Computed values

Calculations on an In vacancy (VIn) in monoclinic Ag2In2SeS3 (space group C2) (Δμ at the growth limit of lowest defect ΔHf) with r2SCAN+rVV10 with HSE06 band edges (remark: further charges may be stable) yield a formation energy with the Fermi level at midgap of 2.50 eV.